{"compound": "non-crystalline InGaZnO₄ formed by cooling at 3 kelvin per picosecond", "system": "O atom (bonded to 2 In and 1 Ga; 2.94 Å from the defect) at an O vacancy holding one H (charge +1; as H on metal; the missing O was bonded to 3 In and 1 Zn; nearest metals Zn at 2.0 Å, In at 2.0 Å, In at 2.7 Å, In at 3.1 Å and Ga at 3.3 Å)", "method": "HSE06 on r2SCAN geometries", "remark": "such values missed their lab check; a learned potential made the glass", "¹⁷O quadrupole coupling C_Q (eQV_zz/h) [MHz]": 5.72}